Simulation summary

Within r2SCAN+rVV10, Sr₂PtSbN in P4/mmm, tetragonal is found to have a mean Bader basin volume (Sr) of 19.0 Å³, a mean Bader basin volume (Pt) of 26.7 Å³, a mean Bader basin volume (Sb) of 42.9 Å³ and a mean Bader basin volume (N) of 13.4 Å³.
BaSr5Ga4 in C2/m was studied in r2SCAN meta-GGA, where its mean Bader basin volume (Ba) equals 33.0 Å³, its mean Bader basin volume (Sr) equals 25.8 Å³ and its mean Bader basin volume (Ga) equals 49.5 Å³.
YbBO₃ in R3̄c, rhombohedral was studied in r2SCAN meta-GGA, where its mean Bader basin volume (Yb) equals 12.3 Å³, its mean Bader basin volume (B) equals 1.6 Å³ and its mean Bader basin volume (O) equals 14.4 Å³.
Zr₃FeGe₃ in C2/m, monoclinic was studied in r2SCAN meta-GGA, where its mean Bader basin volume (Zr) equals 15.6 Å³, its mean Bader basin volume (Fe) equals 13.9 Å³ and its mean Bader basin volume (Ge) equals 21.2 Å³.
Within r2SCAN meta-GGA, Ti₄Ru₃Ga in P4/mmm, tetragonal is found to have a mean Bader basin volume (Ti) of 9.7 Å³, a mean Bader basin volume (Ru) of 20.0 Å³ and a mean Bader basin volume (Ga) of 18.7 Å³.
Within r2SCAN+rVV10, SeF in P1, triclinic is found to have a mean Bader basin volume (Se) of 25.4 Å³ and a mean Bader basin volume (F) of 15.3 Å³.
Within r2SCAN meta-GGA, Ba₂In₂Ge in C2/m, monoclinic is found to have a mean Bader basin volume (Ba) of 32.0 Å³, a mean Bader basin volume (In) of 39.2 Å³ and a mean Bader basin volume (Ge) of 34.4 Å³.
Hf₂GeSi in P2₁/m, monoclinic was studied in r2SCAN meta-GGA, where its mean Bader basin volume (Hf) equals 14.8 Å³, its mean Bader basin volume (Ge) equals 20.9 Å³ and its mean Bader basin volume (Si) equals 19.6 Å³.
Mg₅PdIn₄ in P4/mmm, tetragonal was studied in r2SCAN meta-GGA, where its mean Bader basin volume (Mg) equals 7.5 Å³, its mean Bader basin volume (Pd) equals 30.6 Å³ and its mean Bader basin volume (In) equals 36.1 Å³.
Within r2SCAN+rVV10, Ca₆CeTe₈ in Fm3̄m, cubic is found to have a mean Bader basin volume (Ca) of 14.8 Å³, a mean Bader basin volume (Ce) of 21.1 Å³ and a mean Bader basin volume (Te) of 49.5 Å³.
KZnAsSe3 in P21/m was studied in r2SCAN+rVV10, where its mean Bader basin volume (K) equals 21.4 Å³, its mean Bader basin volume (Zn) equals 13.8 Å³, its mean Bader basin volume (As) equals 17.9 Å³ and its mean Bader basin volume (Se) equals 33.7 Å³.
LaPdAl₄Ge₂ in R3̄m, rhombohedral was studied in r2SCAN meta-GGA, where its mean Bader basin volume (La) equals 23.2 Å³, its mean Bader basin volume (Pd) equals 35.7 Å³, its mean Bader basin volume (Al) equals 9.1 Å³ and its mean Bader basin volume (Ge) equals 34.1 Å³.
Mg2Ni2PtZn5 in P4/mbm was studied in r2SCAN meta-GGA, where its mean Bader basin volume (Mg) equals 5.9 Å³, its mean Bader basin volume (Ni) equals 16.2 Å³, its mean Bader basin volume (Pt) equals 23.3 Å³ and its mean Bader basin volume (Zn) equals 15.0 Å³.
SrRuIrSn2 in P4/nmm was studied in r2SCAN meta-GGA, where its mean Bader basin volume (Sr) equals 18.8 Å³, its mean Bader basin volume (Ru) equals 22.6 Å³, its mean Bader basin volume (Ir) equals 28.3 Å³ and its mean Bader basin volume (Sn) equals 21.2 Å³.
Within r2SCAN meta-GGA, BaNi₂Cu in R3m, rhombohedral is found to have a mean Bader basin volume (Ba) of 28.2 Å³, a mean Bader basin volume (Ni) of 17.4 Å³ and a mean Bader basin volume (Cu) of 16.5 Å³.
ScMgRhIr in F-43m was studied in r2SCAN meta-GGA, where its mean Bader basin volume (Sc) equals 9.5 Å³, its mean Bader basin volume (Mg) equals 5.1 Å³, its mean Bader basin volume (Rh) equals 21.9 Å³ and its mean Bader basin volume (Ir) equals 26.1 Å³.
Within r2SCAN meta-GGA, La₄RhIrAu₂ in P2/m, monoclinic is found to have a mean Bader basin volume (La) of 22.8 Å³, a mean Bader basin volume (Rh) of 30.1 Å³, a mean Bader basin volume (Ir) of 31.9 Å³ and a mean Bader basin volume (Au) of 34.7 Å³.
Within r2SCAN meta-GGA, HfZrPd₄Zn₂ in P4/mmm, tetragonal is found to have a mean Bader basin volume (Hf) of 12.8 Å³, a mean Bader basin volume (Zr) of 12.9 Å³, a mean Bader basin volume (Pd) of 19.3 Å³ and a mean Bader basin volume (Zn) of 13.2 Å³.
Within r2SCAN meta-GGA, Y₄RhCu₃ in Pmm2, orthorhombic is found to have a mean Bader basin volume (Y) of 17.2 Å³, a mean Bader basin volume (Rh) of 28.7 Å³ and a mean Bader basin volume (Cu) of 24.7 Å³.
Ca₅Pd₂In in I4/mcm, tetragonal was studied in r2SCAN meta-GGA, where its mean Bader basin volume (Ca) equals 16.9 Å³, its mean Bader basin volume (Pd) equals 38.1 Å³ and its mean Bader basin volume (In) equals 65.1 Å³.
Within r2SCAN meta-GGA, Mg3As2 in Ia-3 is found to have a mean Bader basin volume (Mg) of 7.1 Å³ and a mean Bader basin volume (As) of 48.4 Å³.
Ca₄Ni₃Cu in Pmm2, orthorhombic was studied in r2SCAN meta-GGA, where its mean Bader basin volume (Ca) equals 15.8 Å³, its mean Bader basin volume (Ni) equals 28.5 Å³ and its mean Bader basin volume (Cu) equals 28.6 Å³.
Within r2SCAN meta-GGA, Fe₂NiIr₆ in P4₂/mnm, tetragonal is found to have a mean Bader basin volume (Fe) of 9.2 Å³, a mean Bader basin volume (Ni) of 10.1 Å³ and a mean Bader basin volume (Ir) of 15.4 Å³.
Ba₂Zn₄Sn₃Bi in P4̄m2, tetragonal was studied in r2SCAN meta-GGA, where its mean Bader basin volume (Ba) equals 28.1 Å³, its mean Bader basin volume (Zn) equals 19.8 Å³, its mean Bader basin volume (Sn) equals 31.7 Å³ and its mean Bader basin volume (Bi) equals 33.2 Å³.